{"formula": "As3PS4Y8", "sg": "R-3m", "xc": "r2SCAN meta-GGA", "second-order elastic constant C11 [GPa]": 165, "second-order elastic constant C12 [GPa]": 44.3, "second-order elastic constant C13 [GPa]": 59.2, "second-order elastic constant C33 [GPa]": 143, "second-order elastic constant C44 [GPa]": 76.0, "second-order elastic constant C14 [GPa]": -21.6}
{"formula": "K2Mg(H2P2O7)2·2H2O", "sg": "P-1", "xc": "r2SCAN meta-GGA", "second-order elastic constant C24 [GPa]": 4.2, "second-order elastic constant C25 [GPa]": 3.5, "second-order elastic constant C26 [GPa]": 0.0, "second-order elastic constant C34 [GPa]": 6.3, "second-order elastic constant C35 [GPa]": 4.9, "second-order elastic constant C36 [GPa]": 0.3}
{"formula": "La3O14Sb3Zn2", "sg": "R-3m", "xc": "r2SCAN meta-GGA", "second-order elastic constant C11 [GPa]": 268, "second-order elastic constant C12 [GPa]": 103, "second-order elastic constant C13 [GPa]": 115, "second-order elastic constant C33 [GPa]": 300, "second-order elastic constant C44 [GPa]": 79.7, "second-order elastic constant C14 [GPa]": 3.4}
{"formula": "HfMnSe3", "sg": "Ama2", "xc": "r²SCAN+rVV10", "remark": "elastically unstable", "second-order elastic constant C11 [GPa]": 98.2, "second-order elastic constant C12 [GPa]": 13.6, "second-order elastic constant C13 [GPa]": 30.7, "second-order elastic constant C22 [GPa]": 39.0, "second-order elastic constant C23 [GPa]": 10.5, "second-order elastic constant C33 [GPa]": 83.4}
{"formula": "Ag2CoF6Mg", "sg": "P2_1/c", "xc": "r²SCAN+U", "second-order elastic constant C46 [GPa]": 0.3}
{"formula": "MnPtRuTa", "sg": "Pmmm", "xc": "r2SCAN meta-GGA", "second-order elastic constant C44 [GPa]": 133, "second-order elastic constant C55 [GPa]": 116, "second-order elastic constant C66 [GPa]": 123}
{"formula": "Hf4AlSi4", "sg": "C2/m", "xc": "r2SCAN meta-GGA", "second-order elastic constant C11 [GPa]": 311, "second-order elastic constant C12 [GPa]": 98.3, "second-order elastic constant C13 [GPa]": 69.7, "second-order elastic constant C22 [GPa]": 242, "second-order elastic constant C23 [GPa]": 123, "second-order elastic constant C33 [GPa]": 250}
{"formula": "ZnIn2GeO6", "sg": "R3", "xc": "r2SCAN meta-GGA", "second-order elastic constant C11 [GPa]": 305, "second-order elastic constant C12 [GPa]": 148, "second-order elastic constant C13 [GPa]": 77.5, "second-order elastic constant C33 [GPa]": 203, "second-order elastic constant C44 [GPa]": 51.7, "second-order elastic constant C14 [GPa]": 20.3}
{"formula": "MnNbPdSe4", "sg": "Cm", "xc": "r2SCAN meta-GGA", "second-order elastic constant C44 [GPa]": 21.3, "second-order elastic constant C55 [GPa]": 23.6, "second-order elastic constant C66 [GPa]": 36.2, "second-order elastic constant C15 [GPa]": 1.0, "second-order elastic constant C25 [GPa]": -1.9, "second-order elastic constant C35 [GPa]": -0.3}
{"formula": "MnRh3Zn4", "sg": "P4/mmm", "xc": "r2SCAN meta-GGA", "second-order elastic constant C11 [GPa]": 206, "second-order elastic constant C12 [GPa]": 139, "second-order elastic constant C13 [GPa]": 129, "second-order elastic constant C33 [GPa]": 220, "second-order elastic constant C44 [GPa]": 99.1, "second-order elastic constant C66 [GPa]": 120}
{"formula": "PtSc2Si2", "sg": "C2/m", "xc": "r2SCAN meta-GGA", "second-order elastic constant C11 [GPa]": 221, "second-order elastic constant C12 [GPa]": 109, "second-order elastic constant C13 [GPa]": 95.8, "second-order elastic constant C22 [GPa]": 214, "second-order elastic constant C23 [GPa]": 72.4, "second-order elastic constant C33 [GPa]": 194}
{"formula": "C5Hf4Zr", "sg": "I4/m", "xc": "r2SCAN meta-GGA", "second-order elastic constant C11 [GPa]": 504, "second-order elastic constant C12 [GPa]": 115, "second-order elastic constant C13 [GPa]": 110, "second-order elastic constant C33 [GPa]": 509, "second-order elastic constant C44 [GPa]": 182, "second-order elastic constant C66 [GPa]": 189}
{"formula": "AuMnNi", "sg": "Cmcm", "xc": "r2SCAN meta-GGA", "second-order elastic constant C44 [GPa]": 82.7, "second-order elastic constant C55 [GPa]": 85.0, "second-order elastic constant C66 [GPa]": 71.1}
{"formula": "AlSi3Ti2", "sg": "Amm2", "xc": "r2SCAN meta-GGA", "second-order elastic constant C44 [GPa]": 114, "second-order elastic constant C55 [GPa]": 112, "second-order elastic constant C66 [GPa]": 154}
{"formula": "CdTe", "sg": "Pnma", "xc": "r²SCAN+rVV10", "second-order elastic constant C11 [GPa]": 40.5, "second-order elastic constant C12 [GPa]": 12.7, "second-order elastic constant C13 [GPa]": 0.5, "second-order elastic constant C22 [GPa]": 47.0, "second-order elastic constant C23 [GPa]": 17.9, "second-order elastic constant C33 [GPa]": 25.3}
{"formula": "Be2F6KNa", "sg": "C2/c", "xc": "r2SCAN meta-GGA", "second-order elastic constant C46 [GPa]": -3.1}
{"formula": "Ca2IrGa6", "sg": "C2/m", "xc": "r2SCAN meta-GGA", "second-order elastic constant C46 [GPa]": 17.9}
{"formula": "NbV8Al2", "sg": "C2/m", "xc": "r2SCAN meta-GGA", "second-order elastic constant C11 [GPa]": 229, "second-order elastic constant C12 [GPa]": 78.5, "second-order elastic constant C13 [GPa]": 104, "second-order elastic constant C22 [GPa]": 183, "second-order elastic constant C23 [GPa]": 83.1, "second-order elastic constant C33 [GPa]": 179}
{"formula": "clinopyroxene GeMgO3", "xc": "r2SCAN meta-GGA", "second-order elastic constant C44 [GPa]": 92.5, "second-order elastic constant C55 [GPa]": 73.3, "second-order elastic constant C66 [GPa]": 67.2, "second-order elastic constant C15 [GPa]": 24.0, "second-order elastic constant C25 [GPa]": 24.8, "second-order elastic constant C35 [GPa]": 5.3}
{"formula": "PtYZn", "sg": "Pnma", "xc": "r2SCAN meta-GGA", "second-order elastic constant C44 [GPa]": 57.6, "second-order elastic constant C55 [GPa]": 25.1, "second-order elastic constant C66 [GPa]": 32.0}
{"formula": "C13H10NO2P", "sg": "C2", "xc": "r²SCAN+rVV10", "second-order elastic constant C44 [GPa]": 2.8, "second-order elastic constant C55 [GPa]": 6.0, "second-order elastic constant C66 [GPa]": 2.8, "second-order elastic constant C15 [GPa]": 5.7, "second-order elastic constant C25 [GPa]": 4.5, "second-order elastic constant C35 [GPa]": -2.2}
{"formula": "Ga4In3Mg2", "sg": "P-1", "xc": "r2SCAN meta-GGA", "second-order elastic constant C44 [GPa]": 5.6, "second-order elastic constant C55 [GPa]": 15.5, "second-order elastic constant C66 [GPa]": 7.7, "second-order elastic constant C14 [GPa]": -2.8, "second-order elastic constant C15 [GPa]": -8.6, "second-order elastic constant C16 [GPa]": -3.7}
{"formula": "Y(HSO4)3·H2O", "sg": "P-1", "xc": "r2SCAN meta-GGA", "second-order elastic constant C45 [GPa]": -3.4, "second-order elastic constant C46 [GPa]": 0.1, "second-order elastic constant C56 [GPa]": 3.9}
{"formula": "Ba2SbTe5Zn", "sg": "Cmc2_1", "xc": "r²SCAN+rVV10", "second-order elastic constant C44 [GPa]": 12.6, "second-order elastic constant C55 [GPa]": 10.7, "second-order elastic constant C66 [GPa]": 19.6}